Computed values

When Hf5WCo4 (space group P4/mmm) is calculated with HSE06 hybrid DFT, the volume is 16.9 Å3/atom. When Ni2Ru3 (space group Immm) is calculated with DFT (PBEsol), the volume is 12.3 Å3/atom. We ran MACE-MPA-0+D3(BJ) (machine-learned potential) on Ag2CdSnSe3Te (space group Cm) and found that its volume is 29.0 Å3/atom. When 1T-VSe2 (space group P-3m1) is calculated with rVV10, the volume is 20.8 Å3/atom. We ran DFT-LDA on CaCoSb2 (space group P4/nmm) (at 6 GPa) and found that its volume is 20.1 Å3/atom. We ran WC on CrGeAl2 (space group I4/mmm) (at 20 GPa) and found that its volume is 12.6 Å3/atom. When Sr2ZnPSb (space group Cmc21) (at 4 GPa) is calculated with DFT (PBEsol), the volume is 25.5 Å3/atom. We ran SOGGA11 on Pd3Au2Sn3 (space group R-3m) and found that its volume is 19.3 Å3/atom.